Simulation summary

| Formula | System | Method | Remark | O 1s binding energy shift in the initial-state approximation, relative to the O mean in the pristine film [eV] | Initial-state O 1s core-level binding energy shift relative to the same atom in the defect-free structure [eV] |
|---|---|---|---|---|---|
| non-crystalline Ga-Zn oxide of metal composition Ga:Zn = 1:1 | O atom (bonded to 3 Ga and 1 Zn; 3.78 Å from the defect) at interstitial H (charge -1; as a hydroxyl; nearest metals Zn at 2.2 Å, Zn at 2.3 Å, Ga at 2.4 Å, Ga at 2.5 Å and Zn at 2.6 Å) | r²SCAN | not checked against measurements; a learned potential made the glass; metals trap two of the electrons; includes a lasting rearrangement of the glass; without the cell's charged background, about 0.2 eV higher per unit of positive charge; with the core hole its sign may differ | 0.87 | -0.19 |
| non-crystalline Ga-Zn oxide of metal composition Ga:Zn = 1:2 | O atom (of a hydroxyl; neighbours Zn at 1.92 Å (which has 4 O), Zn at 2.01 Å (4 O), Zn at 2.09 Å (5 O); H at 1.038 Å; 1.04 Å from the defect) at interstitial H (charge -1; as a hydroxyl; nearest metals Zn at 2.2 Å, Zn at 2.4 Å, Zn at 2.4 Å, Zn at 2.5 Å and Zn at 2.6 Å) | r²SCAN | not checked against measurements; a learned potential made the glass; metals trap two of the electrons, and in HSE06 such forms are almost never as stable as charge +1; includes a lasting rearrangement of the glass; without the cell's charged background, about 0.2 eV higher per unit of positive charge; with the core hole its sign may differ | 0.32 | 0.43 |
| amorphous indium gallium zinc oxide with an atomic ratio of In:Ga:Zn = 3:1:1 | O atom (bonded to 1 In and 3 Zn; 3.25 Å from the defect) at an O vacancy holding one H (charge +1; as H on metal; the missing O was bonded to 2 In and 2 Zn; nearest metals Zn at 1.9 Å, Zn at 1.9 Å, In at 2.1 Å, In at 2.5 Å and Zn at 3.7 Å) | r²SCAN | not checked against measurements; a learned potential made the glass; without the cell's charged background, about 0.2 eV higher per unit of positive charge; with the core hole its sign may differ | 0.58 | 0.03 |
| amorphous In-Ga-Zn oxide (In:Ga:Zn = 1:4:1) | O atom (bonded to 3 Ga; 3.31 Å from the defect) at an O vacancy (charge +2; the missing O was bonded to 2 Ga and 1 Zn; nearest metals Ga at 1.9 Å, Zn at 2.1 Å, Ga at 2.6 Å, Ga at 3.4 Å and Ga at 3.4 Å) | r²SCAN | not checked against measurements; a learned potential made the glass; includes a lasting rearrangement of the glass; without the cell's charged background, about 0.2 eV higher per unit of positive charge; with the core hole its sign may differ | -0.03 | 0.07 |